Compound & System & Method & C-site substitutional solution enthalpy of Te [eV] & Heat of solution of tellurium on the carbon sublattice at the solubility limit [eV] & Relaxation volume of Te on the C site [Å³] \\
\hline
AlV4C3 MAX phase & dilute-limit Te incorporation & DFT-r2SCAN & 7.59 & 8.40 & 21.0 \\